Compound, Symmetry, Case, Functional, Result
F6 Hg2 In1 Nb1, R-3m, -, r²SCAN+rVV10, energy of formation -2.38 eV per atom
H6 Ir1 Li1 Rb2, Fm-3m, -, r²SCAN+rVV10, density 4.69 g/cm³; energy above competing phases 119 meV/atom; cohesive energy 2.88 eV/atom
S4 W1, C2, -, "an optimally tuned hybrid (PBE-based, with a spin-orbit correction)", "calculated excess of the least direct gap over the band gap, by the optimally tuned hybrid 0.00 eV"
MgIn2Se4, R-3m, -, r2SCAN meta-GGA, "holes' distance to the next band at their edge 0.28 eV; electrons' least distance to the next band, among the states near their edge 0.92 eV; holes' least distance to the next band, among the states near their edge 0.00 eV; distance from the electrons' edge to the other spin's 0.00 eV; distance from the holes' edge to the other spin's 0.00 eV; mean mass of the heavier carrier 2.53 mₑ"
O8 Rb1 Sb1 W2, Cc, -, DD-r²SCANH with spin-orbit coupling, excess of the least direct gap over the band gap by DD-r2SCANH 0.03 eV
Ca2 N2 Ni1, I4/mmm, -, r2SCAN meta-GGA, energy of formation -0.85 eV per atom
HgIn4P4S, R3m, -, r²SCAN+rVV10, energy of formation -0.34 eV per atom
Br3 Cd1 Nd1 O1, P-3m1, -, r2SCAN meta-GGA, density 5.20 g/cm³; energy above competing phases 27 meV/atom
orthorhombic dicalcium silicide, Pnma, -, "a calculation of effective masses (r²SCAN on HSE06's structure, without spin-orbit coupling)", "hole mass in the lightest direction 0.24 mₑ; hole mass in the heaviest direction 2.08 mₑ; holes' distance to the next band at their edge 0.37 eV; electrons' least distance to the next band, among the states near their edge 0.62 eV; holes' least distance to the next band, among the states near their edge 0.27 eV; distance from the electrons' edge to the other spin's 0.00 eV"
Cu1 Li2 S4 V1, P-42m, temperature: 300, Boltzmann equation in PBEsol, mean lattice thermal conductivity at 300 K by the Boltzmann equation in PBEsol 5.14 W/(m K)
Be1 Mg1 Te2, I-42d, -, "r²SCAN+rVV10, averaged at 300 K", mean hole mass 0.65 mₑ
Ag3 Hg2 Y3, P-62m, -, r2SCAN meta-GGA, "spin polarisation of the current, negative for the minority spin 0.0 %"
bromine trifluoride (BrF₃), Cmc2₁, -, r²SCAN+rVV10, energy of formation -0.96 eV per atom
NaGaBr3, R-3, -, r2SCAN meta-GGA, energy of formation -1.25 eV per atom
B2 Ba1 S4, I422, -, HSE06 hybrid DFT, calculated least direct gap 3.68 eV
SiB3N3H4, C2, -, HSE06 hybrid DFT, calculated least direct gap 5.91 eV